r2SCAN meta-GGA run on Cs2 F1 O3 P1 (space group No. 62) finished: F_vib(50 K) = 62 meV/atom, F_vib(100 K) = 57 meV/atom, F_vib(200 K) = 36 meV/atom, F_vib(298 K) = 6 meV/atom, F_vib(600 K) = -119 meV/atom, F_vib(1000 K) = -340 meV/atom
r2SCAN+U run on Fe1 Mg7 O16 Si4 (space group No. 2), temperature: 300 K finished: ω at 50% κph accumulation = 95 cm^-1, ω at 90% κph accumulation = 221 cm^-1
r2SCAN meta-GGA run on Ga4 O8 Sn1 (space group No. 12) finished: rms vibrational amplitude of gallium along a single axis at T = 298 K = 0.064 Å, rms vibrational amplitude of tin along a single axis at T = 298 K = 0.060 Å, rms vibrational amplitude of oxygen along a single axis at T = 298 K = 0.075 Å
HSE06 + spin-orbit coupling run on Ba2 Bi1 S5 Sb1 (space group No. 36) finished: ni(300 K) = 3.3e+17 cm^-3, ni(600 K) = 7.1e+18 cm^-3, ni(900 K) = 2.6e+19 cm^-3